The (010) surface of Hf2TiIrO8 [Cmm2] (10.1 Å film) was studied in PBEsol, where its surface energy per unit area equals 1.03 J/m².
A neutral As antisite on the P site (next to 4 B) in AlAsB<sub>2</sub>P<sub>2</sub> [No. 4] (48-atom cell, from the pure elements) was studied in LDA (remark: doubtful: it includes the strain energy of another functional's geometry), where its formation enthalpy equals 0.38 eV.
A slab cut parallel to the (100) plane of AuPtSn<sub>2</sub>Sr (about 9 Å thick (on the ordered crystal's own axes), with In for the outermost Sn) was studied in HSE06, where its calculated electronic band gap equals 0.00 eV.
NiPd5C2 [C2] was studied in r2SCAN+rVV10, where its density of states within about 0.4 eV of the Fermi energy equals 0.414 states/eV per atom.
Within r2SCAN, a (101)-oriented surface of CuHfP<sub>2</sub> [No. 129] (9.9 Å film) is found to have a surface energy per unit area of 1.33 J/m².
CuGaHf<sub>2</sub> [No. 225] was studied in r2SCAN, where its atomic volume equals 17.3 Å³ per atom.
A (010)-oriented surface of IrNiY<sub>2</sub> [No. 11] (4.1 Å film) was studied in PET-OMat-S (machine-learned potential), where its surface energy per unit area equals 1.25 J/m².
A neutral O interstitial in In4As3Sb [P1] (32-atom cell, from the pure elements) was studied in HSE06 (remark: doubtful: it includes the strain energy of another functional's geometry), where its formation enthalpy equals -0.77 eV.
S<sub>4</sub>Sn<sub>3</sub>Te<sub>4</sub>V [No. 156] was studied in rVV10, where its unit-cell edge length a equals 3.816 angstrom and its unit-cell edge length c equals 25.71 angstrom.
Within SG4, Ba2GaSe [Cmcm] is found to have a density of states within about 0.2 eV of the Fermi energy of 0.753 states/eV per atom.
Within PBEsol, CdHRb<sub>2</sub>Sb [No. 11] is found to have a formation enthalpy of -0.30 eV/atom.
Within mBEEF, Ge substituting for Ga in Ir2ZnGa [Fm-3m] (1 in 8) (remark: doubtful: it includes the strain energy of another functional's geometry) is found to have a substitutional energy of 0.22 eV.
Within HSE12, a slab cut parallel to the (101) plane of Ag<sub>2</sub>Cu<sub>3</sub> (about 8 Å thick, with Ir for the outermost Ag) is found to have a density of states within about 0.2 eV of the Fermi energy of 0.368 states/eV per atom.
A (10-10)-oriented surface of AgAlSe<sub>2</sub> [No. 166] (6.4 Å film) was studied in HSE06 (remark: doubtful: it includes the strain energy of another functional's geometry), where its surface energy per unit area equals 0.20 J/m².
S substituting for C in AlCTi<sub>3</sub> [No. 166] (1 in 7) was studied in HSE06, where its density of states within about 0.4 eV of the Fermi energy equals 0.528 states/eV per atom.
Within PBEsol, a neutral Mg vacancy in a sheet of MgSn3O4 (32-atom cell, from the pure elements) is found to have a formation enthalpy of 4.79 eV.